Task: estimate the LDA result for tetragonal Hg2SiS4 (101) (space group No. 121) (15.1 Å film).
Answer: ionization energy 6.36 eV

Task: estimate the PBEsol result for triclinic RbCl3 (100) (space group No. 2) (22.0 Å film).
Answer: ionization energy 6.77 eV

Q: What does N12-SX give for trigonal CsSnSbBr6 (11-20) (space group No. 149) (3.7 Å film)?
A: The ionization energy is 6.29 eV.

Q: What does r2SCAN give for monoclinic LaBiO4 (001) (space group No. 15) (6.2 Å film)?
A: The ionization energy is 5.68 eV.

Q: What does HSE06 give for monoclinic K2HgTe2 (010) (space group No. 12) (10.6 Å film)?
A: The ionization energy is 5.16 eV.

Q: What does r²SCAN+SOC give for the (010) surface of Ca4PBr5 (space group C2/m) (8.3 Å film)?
A: The ionization energy is 4.41 eV.

Q: What does PBEsol give for rhombohedral Cd3Zn2Se2Te3 (11-20) (space group No. 160) (8.7 Å film)?
A: The ionization energy is 5.40 eV.

Q: What does LDA give for a nanosheet of monoclinic HfTiS2Se2 (space group No. 12) (1 layer)?
A: The ionization energy is 5.70 eV.

Q: What does PBEsol give for monoclinic CsAgS3 (010) (space group No. 15) (12.9 Å film)?
A: The ionization energy is 4.86 eV.

Q: What does HLE16 give for tetragonal Mg5ZnO6 (110) (space group No. 115) (11.9 Å film)?
A: The ionization energy is 6.38 eV.

Q: What does HSE06 give for the (010) surface of Y3Sc2AlN6 (space group C2/m) (9.8 Å film)?
A: The ionization energy is 3.45 eV.

Task: estimate the PBEsol result for monoclinic ScGaN2 (010) (space group No. 8) (6.7 Å film).
Answer: ionization energy 4.28 eV

Task: estimate the r2SCAN result for trigonal HfPt2O6 (11-20) (space group No. 162) (10.4 Å film).
Answer: ionization energy 6.49 eV

Task: estimate the optB88-vdW result for a nanosheet of monoclinic silver tetrachloroaurate (AgAuCl4) (space group No. 15) (1 layer).
Answer: ionization energy 6.99 eV

Task: estimate the PBEsol result for monoclinic AgAsO3 (110) (space group No. 12) (12.2 Å film).
Answer: ionization energy 6.23 eV

Q: What does PBEsol give for trigonal K2PbSnAs2 (11-20) (space group No. 156) (4.2 Å film)?
A: The ionization energy is 3.49 eV.